Calculations on one chlorine atom introduced into the amorphous Ti37Al27C36 structure (single cell, most stable site, neighbours Ti 2.46, 2.54, 2.57, 2.75, 2.95 Å) with r2SCAN meta-GGA (remark: a most stable site has a host atom moved to another place, and a lower one may have been missed; a learned potential made the glass) yield a rough partial volume of Cl of 11.1 Å³ and a largest displacement of a host atom (one of Al) of 4.30 Å.